Calculated properties

Task: estimate the scalar-relativistic r2SCAN result for an isolated pair of neutral Co and Ba atoms (lowest electronic state found, spin-unrestricted).
Answer: spin-squared expectation value ⟨S²⟩ at 0.7 Å 0.75, spin-squared expectation value ⟨S²⟩ at 0.8 Å 0.76, spin-squared expectation value ⟨S²⟩ at 0.9 Å 0.76, spin-squared expectation value ⟨S²⟩ at 1 Å 0.76, spin-squared expectation value ⟨S²⟩ at 1.1 Å 0.75 and spin-squared expectation value ⟨S²⟩ at 1.2 Å 0.75

Task: estimate the scalar-relativistic r2SCAN result for an isolated neutral K–Ba atom pair (lowest electronic state found, the interaction energy over the bare nuclei's repulsion) (remark: not checked against measurements).
Answer: φ(r = 0.25 Å) 0.176, φ(r = 0.3 Å) 0.137, φ(r = 0.35 Å) 0.108, φ(r = 0.4 Å) 0.0866, φ(r = 0.45 Å) 0.0711 and φ(r = 0.5 Å) 0.0590

Q: What does rev-vdW-DF2 give for Ti substituting for one Al atom at a depth of 4.3 Å in Al/Rh-terminated RhAl(110) (remark: this method missed its lab check on pure metals)?
A: The E_sub (Ti replacing Al, solid Ti and Al as references) is 0.33 eV.

Task: estimate the r2SCAN+rVV10 result for the band of the antisymmetric Si-N stretch of NH bonded to two Si (one mode per cell) at the reacting site after the step N-H* + SiMe3Cl → N-SiMe2Cl* + CH4 on β-Si3N4(0001) with surface densities of 6.0 nm⁻² for NH2 and 6.0 nm⁻² for NH (1.5 nm² cell) (remark: not checked against measurements; the product may have lower forms).
Answer: IR intensity per cell with the field normal to the surface 120 km/mol

Task: estimate the r2SCAN+rVV10 result for polar orthorhombic (Pca21) ZrO2 with Ce on 6.25% of the cation sites, with the dopants filling adjacent cation planes in turn, normal to the polar phase's c axis (stress-free, Zr30Ce2O64 cell, uniform polarization reversal with the polar and spacer layers swapping roles) (remark: not checked against measurements).
Answer: polarization reversal barrier 29.8 meV per formula unit, relative energy of the reversed state (initial state = 0, dopants not redistributed) -0.8 meV per formula unit and spontaneous polarization Ps (half the switched charge along c) 50.8 μC/cm²

Task: estimate the a collision-limit estimate on ωB97M(2)//PBE0-D3(BJ) result for the gas-phase reaction NBr3 → NBr2 + Br (remark: not checked against measurements).
Answer: log₁₀ of the upper-bound high-pressure-limit rate coefficient in s⁻¹ at 200 °C 3.7, log₁₀ of the upper-bound high-pressure-limit rate coefficient in s⁻¹ at 300 °C 6.0 and log₁₀ of the upper-bound high-pressure-limit rate coefficient in s⁻¹ at 400 °C 7.6

Q: What does ωB97X-D3(BJ) give for gaseous TaI2⁻ (triplet, anion of: tantalum diiodide) (remark: a ground state's spin is unsure)?
A: The harmonic vibrational frequency of mode 1 of 4 (ascending order) is 34 cm⁻¹, the harmonic vibrational frequency of mode 2 of 4 (ascending order) is 37 cm⁻¹, the harmonic vibrational frequency of mode 3 of 4 (ascending order) is 149 cm⁻¹ and the harmonic vibrational frequency of mode 4 of 4 (ascending order) is 212 cm⁻¹.

Task: estimate the optB88-vdW on rev-vdW-DF2 geometries result for an ordered monolayer of the carboxylic acid C19H38O2 (R-COOH → RCOO* + ½ H2, R = octadecyl) on bare Mo(110) (3.58 molecules per nm², 1 per cell) (remark: not checked against measurements; a carboxylate has bent over, and binds through its carbon too).
Answer: per-molecule reaction energy ΔEr (from the uncoated surface and gaseous reactant, ΔEr < 0 favorable) -4.57 eV